BLYP predicts that Al2 Cu5 Rh1 in R-3m has a volume of 13.5 Å3/atom.
PET-OMat-S (machine-learned potential) predicts that As6 Ga5 Sb1 in P3m1 has a volume of 25.5 Å3/atom.
PET-OMat-S+D3(BJ) (machine-learned potential) predicts that SnGeSSe3 in P3m1 (-2.4% biaxial strain in the (0001) plane) has a volume of 22.9 Å3/atom.
DFT (LDA) gives Cu2GaAlO4 in P-3m1 (-1% biaxial strain in the (0001) plane) a computed smallest direct gap of 2.196 eV.
DFT-PBE gives Cs1 F2 Na1 in R-3m (+1.5% biaxial strain in the (0001) plane, other dimensions held) a mean nearest-neighbor separation of 2.660 Å, a distance from cesium to the closest atom in its first coordination shell of 2.963 Å and a longest Cs bond length in the first coordination shell of 2.963 Å.
HSE06@PBE gives trigonal Y2O2S a computed band gap of 4.19 eV. Experimentally, Y2O2S (P-3m1) has a band gap of 4.7 eV.
DFT-PBEsol predicts that Fe1 Nb4 S8 in F-43m has a total magnetic moment per atom of 0.32 Bohr magnetons per atom.
GW (G0W0 from LDA) gives Al1 As1 In1 P1 in P3m1 (-2.4% biaxial strain in the (0001) plane, other dimensions held) a computed band gap of 1.00 eV.
SevenNet-0 (machine-learned potential) gives La1 Lu1 O6 Sc2 in I-42m (remark: without LO-TO splitting) an ω_max(Γ) of 747 cm^-1.
PBE+D3 gives As1 Bi1 I1 P1 in P3m1 (at 2 GPa) an average DOS within approximately ±0.4 eV of the Fermi level of 0.375 states/eV per atom.
optB88-vdW predicts that ilmenite TiFeO3 in R-3 (+3% biaxial strain in the (0001) plane) has a total magnetic moment per atom of 0.80 Bohr magnetons per atom.
DFT-PBEsol gives Cd2GaIn3O8 in R-3m a me* of 0.16 m_0.